Computed values

La2Ni3Ge in P-6m2, (11-20) surface, 4.1 Å film
functional: HSE
remark: doubtful: it includes the strain energy of another functional's geometry
surface energy σ: 1.25 J/m2